Calculated properties

| compound | symmetry | functional | conduction-band effective mass along b [m0] | effective electron mass at 7° to the a* axis [m0] | electron effective mass along a direction 7° from [001] [m0] |
|---|---|---|---|---|---|
| Rb2LaScSe4 | P2/m | r²SCAN+rVV10 | 0.58 | 0.78 | 1.2 |